rhombohedral Mg4ZnO5 (space group R-3m), 12 GPa by PET-MAD-S 1.6 (machine-learned potential) => κl,avg (300 K) 23.98 W/(m·K), lattice thermal conductivity κ⊥ (normal to c) at 300 K 28.84 W/(m·K), c-axis lattice thermal conductivity at 300 K 14.26 W/(m·K), average κL at 300 K (isotopically pure) 26.25 W/(m·K)
Mg2ZrZn6 (space group P6/mmm) by r²SCAN => density ρ 5.910 g/cm^3, mean nearest-neighbour distance 2.661 Å, a 7.623 Å, unit-cell edge length c 2.971 Å, average Zr-site bond length (14 nearest neighbors) 2.955 Å